formula	space group	system	method	remark	result
Fe1 Li4 Nb1 O12 W2 (110)	#1	-	r2SCAN+U	-	adsorption energy for H2O bound to a cationic metal or metalloid centre -1.37 eV; adsorption energy for CO bound to a cationic metal or metalloid centre -0.50 eV; E_ads(CO) − E_ads(H2O) on a metal or metalloid ion 0.88 eV
Gd2Sn2O7	Fd-3m	(211) surface	r2SCAN	with the H2O split	adsorption energy for H2O bound to a cationic metal or metalloid centre -3.89 eV
Mg3 Mo1 O6 (11-20)	#146	-	r2SCAN+U	with the H2O split	adsorption energy for H2O bound to a cationic metal or metalloid centre -2.39 eV
TiV2O4	Fd-3m	(310) surface	r2SCAN+U	with the H2O split	adsorption energy for H2O bound to a cationic metal or metalloid centre -2.77 eV; E_ads(H2O) − E_ads(NH3) on a metal or metalloid ion -1.33 eV
In3 O6 V1 (11-23)	#148	-	r2SCAN	with the H2O split	adsorption energy for H2O bound to a cationic metal or metalloid centre -1.44 eV; E_ads(CO) − E_ads(H2O) on a metal or metalloid ion 0.57 eV
Ca5 O6 V1 (131)	#12	-	r2SCAN+U	with the H2O split	adsorption energy for H2O bound to a cationic metal or metalloid centre -1.16 eV; E_ads(H2O) − E_ads(NH3) on a metal or metalloid ion -0.48 eV
CeHfO4	C2/c	(021) surface, on: cation	r2SCAN	with the H2O split	adsorption energy for H2O bound to a cationic metal or metalloid centre -1.62 eV; E_ads(H2O) − E_ads(NH3) on a metal or metalloid ion -0.43 eV
Fe3 Mn1 O5 (130)	#63	-	r2SCAN+U	-	adsorption energy for H2O bound to a cationic metal or metalloid centre -0.96 eV; adsorption energy for CO bound to a cationic metal or metalloid centre -0.43 eV; E_ads(CO) − E_ads(H2O) on a metal or metalloid ion 0.53 eV
orthorhombic manganese orthovanadate (110)	-	-	r2SCAN+U	-	adsorption energy for H2O bound to a cationic metal or metalloid centre -1.20 eV; adsorption energy for CO bound to a cationic metal or metalloid centre -0.50 eV; E_ads(CO) − E_ads(H2O) on a metal or metalloid ion 0.70 eV
Sr3Ir2O7	P2/c	(100) surface	r2SCAN	with the H2O split	adsorption energy for H2O bound to a cationic metal or metalloid centre -1.30 eV; E_ads(CO) − E_ads(H2O) on a metal or metalloid ion 0.98 eV
Zr3SnO8	P-43m	(111) surface	r2SCAN	with the H2O split	adsorption energy for H2O bound to a cationic metal or metalloid centre -1.94 eV
Ca1 Ge2 Ni1 O6 (010)	#15	-	r2SCAN+U	-	adsorption energy for H2O bound to a cationic metal or metalloid centre -1.09 eV; adsorption energy for CO bound to a cationic metal or metalloid centre -0.52 eV; E_ads(CO) − E_ads(H2O) on a metal or metalloid ion 0.56 eV
Li2 Ni1 O8 W2 (01-1)	#2	on: cation	r2SCAN+U	-	adsorption energy for H2O bound to a cationic metal or metalloid centre -1.24 eV; adsorption energy for NH3 bound to a cationic metal or metalloid centre -1.08 eV; E_ads(H2O) − E_ads(NH3) on a metal or metalloid ion -0.16 eV
zircon-type hafnium silicate (100)	-	-	r2SCAN	-	adsorption energy for H2O bound to a cationic metal or metalloid centre -1.11 eV; adsorption energy for NH3 bound to a cationic metal or metalloid centre -1.28 eV; E_ads(H2O) − E_ads(NH3) on a metal or metalloid ion 0.17 eV
Na1 Nd1 O8 Se2 (001)	#2	on: cation	r2SCAN	-	adsorption energy for H2O bound to a cationic metal or metalloid centre -0.95 eV; adsorption energy for NH3 bound to a cationic metal or metalloid centre -1.09 eV; E_ads(H2O) − E_ads(NH3) on a metal or metalloid ion 0.14 eV
Li3Al2VO6	C2/m	(131) surface	r2SCAN	with the H2O split	adsorption energy for H2O bound to a cationic metal or metalloid centre -0.94 eV; E_ads(CO) − E_ads(H2O) on a metal or metalloid ion 0.00 eV
barium nickel tungstate (111)	#225	-	r2SCAN+U	with the H2O split	adsorption energy for H2O bound to a cationic metal or metalloid centre -1.62 eV; E_ads(CO) − E_ads(H2O) on a metal or metalloid ion 1.05 eV
Mg9V10O24	P-1	(001) surface	r2SCAN+U	with the H2O split	adsorption energy for H2O bound to a cationic metal or metalloid centre -2.05 eV; E_ads(CO) − E_ads(H2O) on a metal or metalloid ion 0.74 eV
tetragonal strontium stannate (100)	-	on: cation	r2SCAN	with the H2O split	adsorption energy for H2O bound to a cationic metal or metalloid centre -2.31 eV; E_ads(CO) − E_ads(H2O) on a metal or metalloid ion 2.04 eV
Sr2CrO5	C2/m	(001) surface	r2SCAN+U	-	adsorption energy for H2O bound to a cationic metal or metalloid centre -0.86 eV; adsorption energy for NH3 bound to a cationic metal or metalloid centre -0.76 eV; E_ads(H2O) − E_ads(NH3) on a metal or metalloid ion -0.10 eV
scheelite-type yttrium orthovanadate (112)	#88	on: cation	r2SCAN	with the H2O split	adsorption energy for H2O bound to a cationic metal or metalloid centre -1.65 eV; E_ads(CO) − E_ads(H2O) on a metal or metalloid ion 1.14 eV
GdVO4	I41/amd	(100) surface	r2SCAN+U	-	adsorption energy for H2O bound to a cationic metal or metalloid centre -0.83 eV; adsorption energy for NH3 bound to a cationic metal or metalloid centre -0.93 eV; E_ads(H2O) − E_ads(NH3) on a metal or metalloid ion 0.10 eV
barium orthogermanate (001)	#33	-	r2SCAN	-	adsorption energy for H2O bound to a cationic metal or metalloid centre -1.13 eV; adsorption energy for NH3 bound to a cationic metal or metalloid centre -0.72 eV; E_ads(H2O) − E_ads(NH3) on a metal or metalloid ion -0.41 eV
pyrochlore Ho2Mn2O7 (110)	-	on: cation	r2SCAN	with the H2O split	adsorption energy for H2O bound to a cationic metal or metalloid centre -2.89 eV; E_ads(H2O) − E_ads(NH3) on a metal or metalloid ion -1.75 eV
Ca1 O4 V2 (010)	#14	-	r2SCAN+U	with the H2O split	adsorption energy for H2O bound to a cationic metal or metalloid centre -2.35 eV; E_ads(CO) − E_ads(H2O) on a metal or metalloid ion 1.30 eV
O8 Sn1 Ti1 Zr2 (001)	#3	-	r2SCAN	with the H2O split	adsorption energy for H2O bound to a cationic metal or metalloid centre -1.70 eV; E_ads(H2O) − E_ads(NH3) on a metal or metalloid ion -0.16 eV
Mn5 O8 (31-1)	#12	-	r2SCAN+U	-	adsorption energy for H2O bound to a cationic metal or metalloid centre -0.95 eV; adsorption energy for CO bound to a cationic metal or metalloid centre -0.54 eV; E_ads(CO) − E_ads(H2O) on a metal or metalloid ion 0.41 eV
Sr7V4Te12O41	P-1	(1-10) surface	r2SCAN	-	adsorption energy for H2O bound to a cationic metal or metalloid centre -0.89 eV; adsorption energy for CO bound to a cationic metal or metalloid centre -0.28 eV; E_ads(CO) − E_ads(H2O) on a metal or metalloid ion 0.61 eV
delafossite copper aluminum oxide (01-12)	#166	-	r2SCAN	-	adsorption energy for H2O bound to a cationic metal or metalloid centre -0.82 eV; adsorption energy for NH3 bound to a cationic metal or metalloid centre -1.04 eV; E_ads(H2O) − E_ads(NH3) on a metal or metalloid ion 0.23 eV
Cr1 In1 O3 (01-12)	#148	on: cation	r2SCAN	with the H2O split	adsorption energy for H2O bound to a cationic metal or metalloid centre -1.39 eV; E_ads(H2O) − E_ads(NH3) on a metal or metalloid ion -0.01 eV
kotoite-type magnesium orthoborate (011)	-	-	r2SCAN	-	adsorption energy for H2O bound to a cationic metal or metalloid centre -0.97 eV; adsorption energy for CO bound to a cationic metal or metalloid centre -0.32 eV; E_ads(CO) − E_ads(H2O) on a metal or metalloid ion 0.66 eV
Cd3(BO3)2	P-1	(011) surface	r2SCAN	with the H2O split	adsorption energy for H2O bound to a cationic metal or metalloid centre -1.21 eV; E_ads(CO) − E_ads(H2O) on a metal or metalloid ion 0.92 eV